DFT results

Formula & Symmetry & Case & Method & Result \\
\hline
AsCa4ClSSe & No. 119 & +0.5% uniaxial strain along [100] & PET-MAD-S 1.6 (machine-learned potential) & volume 25.4 Å^3/atom \\
Cu2Si & No. 189 & - & DFT (r2SCAN) & DOS near EF (about ±0.2 eV) 0.224 states/eV per atom \\
NbS4W & No. 10 & - & BEEF-vdW & DOS near EF (about ±0.4 eV) 0.480 states/eV per atom; highest Γ-point phonon frequency of the simulation cell 398.5 cm-1 \\
CdPbSn2Te4 & No. 47 & - & mBEEF & volume 31.3 Å^3/atom \\